{"compound": "CaHfCd₂Sn₄", "space_group": "P4/mmm, #123", "method": "PET-OMAD-S (machine-learned potential)", "bulk modulus [GPa]": 61}